DFT results

dissociation of adsorbed SiH$_{3}$CH$_{3}$ into adsorbed CH$_{3}$ and SiH$_{3}$ on the Si-terminated (111) surface of C54 TiSi$_{2}$ carrying 1.7 C$_{6}$H$_{6}$ per nm², surface cell area 1.82 nm² by optB88-vdW//rev-vdW-DF2 (remark: the same calculation in rev-vdW-DF2 missed its lab check on clean surfaces' barriers; an adsorbed state may be short-lived) => activation barrier from the adsorbed reactant 0.83 eV
single Fe adatom supported on a WS$_{2}$ monolayer sheet by HSE06//r2SCAN+rVV10 (remark: the same calculation in r2SCAN+rVV10 missed its lab check on barriers; assumes that the spin changes freely along the path) => hopping diffusion barrier in the easiest direction 0.588 eV
IrAl(110) / SiO$_{2}$(0001) α-quartz (O-terminated) coincidence interface containing interstitial B, 1 solute per 1.27 nm², 10:6 surface unit cell match, twist angle 0°, SiO$_{2}$ strain 1.4% and -0.6% by r2SCAN (remark: this method missed its lab check; an idealized interface, with no sites tried inside the SiO2; the partner has distorted; the host has moments that may be an artifact; the conductor would break within itself first; the fracture surfaces are metastable; the bare oxygen-rich face may have a lower form) => Rice-Wang change in the work of separation per solute atom (negative if embrittling) (solute on the IrAl fracture surface) 0.64 eV, change in the work of separation per area (solute on the IrAl fracture surface) 0.08 J/m²
a-InGaZnO (In:Ga:Zn = 3:1:2), O atom (bonded to 3 In and 1 Zn; 3.53 Å from the defect) at an O vacancy holding one H (charge +1; as H on metal; the missing O was bonded to 3 In and 1 Ga; nearest metals Ga at 1.9 Å, In at 2.2 Å, In at 2.3 Å, In at 2.7 Å and Zn at 3.0 Å) by LAK on r2SCAN geometries (remark: such values missed their lab check; a learned potential made the glass) => quadrupole coupling C_Q of ¹⁷O -3.11 MHz
intermediate of the gas-phase reaction Si(OCH3)3(CH2CH2CH3) + cyclo[NHSiH2NHSiH2] → Si(OCH3)2(CH2CH2CH3)(NHSiH2NHSiH2OCH3), singlet, with both the old and the new bonds; second reactant: a molecular model of a silazane ring of two Si; surface modeled: silicon nitride by ωB97X-D3(BJ) => Si-O distance (bond that the reaction breaks) 1.83 Å, Si-O Mayer bond order (bond that the reaction breaks) 0.66, Si-N distance (bond that the reaction breaks) 1.99 Å, Si-N Mayer bond order (bond that the reaction breaks) 0.64, Si-N distance (bond that the reaction forms) 1.93 Å, Si-N Mayer bond order (bond that the reaction forms) 0.76
Si vacancy with added 2 H near the interface of HfO$_{2}$ on Si(001), d = 3.1 Å into Si, interface 1: upper Si(001)/HfO$_{2}$ by r2SCAN (remark: one site in one model; not checked against measurements) => binding energy (positive if bound) relative to 2 free H atoms (charge -1 before and after) 6.04 eV, binding energy (positive if bound) relative to 2 free H atoms (charge -2 before and after) 5.57 eV
fluorinated β-Ga$_{2}$O$_{3}$(010) with 11.6 F/nm², ligand transfer F* + AlH(CH3)2 → H* + AlF(CH3)2, which hands H to a top Ga atom (originally bonded to 3 F and 2 O), 1.37 nm² surface cell by RPBE//r2SCAN+rVV10 (remark: not checked against measurements; the surface is metastable, as it has a lower form) => energy of the most strongly bound state found (relative to the separated reactants) -2.67 eV, reaction energy (from the most strongly bound state found to the separated products) 1.05 eV
one-third dissociated H$_{2}$S monolayer on zinc-blende ZnS(110) (one molecule per surface Zn, fragments SH and H), loss peak (mostly the S-H stretch of hydrogen-bonded SH2 bonded to Zn; the higher in wavenumber of 2 such) in the infrared difference spectrum (after less before, reacting groups only, field normal to the surface, 20 cm-1 line width) of the step S-H* + MoO2Cl2 → S-MoO2Cl* + HCl, cell area 1.2 nm² by r2SCAN+rVV10 (remark: the product may have lower forms) => harmonic wavenumber 2246 cm-1